DFT results

Compound  Space group  Functional  Atomic volume [Å³ per atom]
C6H8As2O4  P21/c  HSE06+D3(BJ)  10.9
Ge₂RuTa₂  P4/mbm, #127  DFT-r2SCAN  15.9